DFT results

- Cu1 Ni5 Sc6 [Cmmm]: DFT (r2SCAN) ρλ product along the least favorable axis 9.04 ×10⁻¹⁶ Ω m²
- Ba4 Zn3 [R-3m]: DFT (r2SCAN) ρλ product along the least favorable axis 23.6 ×10⁻¹⁶ Ω m², spin polarization P of the electric current -8 %